Calculated properties

PET-OMat-S (machine-learned potential) predicts that the (10-10) surface of 1T-LiTiS2 in P-3m1 (11.7 Å film) has a surface energy per unit area of 0.53 J/m^2.
r²SCAN predicts that the (100) surface plane of PdSn in Pnma (d_slab = 6.1 Å) has a surface energy per unit area of 1.19 J/m^2.
PBE+D3 gives the (110) surface of CdIn in P4/nmm (4.5 Å film) (remark: doubtful: it includes the strain energy of another functional's geometry) a surface energy per unit area of 0.62 J/m^2.
Measurements on TiO2 (brookite, Pbca) find a mean surface energy of 1 J/m² (calorimetry). GGA-PBEsol predicts that the (010) surface of brookite TiO2 in Pbca (4.6 Å film) has a surface energy per unit area of 0.80 J/m^2.
PET-MAD-S 1.6 (machine-learned potential) predicts that the (100) surface plane of ordered Mg0.4Zn0.6Te in Imm2 (d_slab = 6.6 Å) has a surface energy per unit area of 0.38 J/m^2.
PET-OMat-S (machine-learned potential) gives the (001) surface plane of TaNSe in P2_1/c (d_slab = 8.4 Å) a surface energy per unit area of 0.94 J/m^2.
LDA gives the (10-10) surface of CsMgCl3 in P63/mmc (6.2 Å film) a surface energy per unit area of 0.20 J/m^2.
MACE-MPA-0 (machine-learned potential) gives the (010) surface of Nb2AsP in Imm2 (5.1 Å film) a surface energy per unit area of 2.21 J/m^2.
GGA-PBEsol predicts that the (001) surface of Ba2BiSb2 in Immm (5.0 Å film) has a surface energy per unit area of 0.73 J/m^2.
r²SCAN+rVV10 predicts that the (010) surface plane of MgCdZn2O4 in Amm2 (d_slab = 11.8 Å) (remark: doubtful: it includes the strain energy of another functional's geometry) has a surface energy per unit area of 2.73 J/m^2.
GGA-PBEsol predicts that the (010) surface plane of ordered Hf0.5Zr0.5O2 in Pc (d_slab = 5.2 Å) has a surface energy per unit area of 1.35 J/m^2.
PW91 gives the (11-20) surface plane of β-CuCl (d_slab = 5.7 Å) a surface energy per unit area of 0.02 J/m^2.
GGA-PBE gives the (11-20) surface plane of GeS in R3m (d_slab = 3.8 Å) a surface energy per unit area of 0.12 J/m^2.
GGA-PBE predicts that the (111) surface plane of PdTe2 in Pa-3 (d_slab = 3.8 Å) (remark: doubtful: it includes the strain energy of another functional's geometry) has a surface energy per unit area of 0.42 J/m^2.
PET-MAD-S 1.6 (machine-learned potential) predicts that the (100) surface plane of Ga2S2Se in Imm2 (d_slab = 7.5 Å) has a surface energy per unit area of 0.39 J/m^2.
r²SCAN predicts that the (100) surface plane of TaWSi4 in C2/m (d_slab = 12.0 Å) (remark: doubtful: it includes the strain energy of another functional's geometry) has a surface energy per unit area of 2.28 J/m^2.
PET-OMAD-S (machine-learned potential) predicts that the (001) surface plane of MoSi2-type AlAu2 (d_slab = 17.5 Å) has a surface energy per unit area of 1.44 J/m^2.
PET-OMat-S (machine-learned potential) predicts that the (11-20) surface of SrAgAs in P63/mmc (6.7 Å film) has a surface energy per unit area of 0.77 J/m^2.
r²SCAN+SOC predicts that the (11-20) surface plane of ordered In0.5Ga0.5Te in R-3m (d_slab = 8.5 Å) (remark: doubtful: it includes the strain energy of another functional's geometry) has a surface energy per unit area of 0.16 J/m^2.
GGA-PBEsol gives the (11-20) surface plane of Pb3C2Ge in P3m1 (d_slab = 7.8 Å) a surface energy per unit area of 0.62 J/m^2.
In the lab, CeO2 (Fm-3m) shows a mean surface energy of 1.16 J/m² (surface enthalpy, anhydrous surface, averaged over facets, calorimetry on nanoparticles). LDA predicts that the (100) surface plane of CeO2 in I4_1/amd (d_slab = 8.5 Å) has a surface energy per unit area of 0.82 J/m^2.
PET-OMat-S (machine-learned potential) gives the (110) surface plane of ordered InP0.5As0.5 in I-42d (d_slab = 4.3 Å) a surface energy per unit area of 0.42 J/m^2.
GGA-PBE predicts that the (10-10) surface plane of hexagonal CdTe (d_slab = 12.1 Å) has a surface energy per unit area of 0.18 J/m^2.
GGA-PBE gives the (0001) surface plane of Nb3Te4 in P6_3/m (d_slab = 9.1 Å) a surface energy per unit area of 0.81 J/m^2.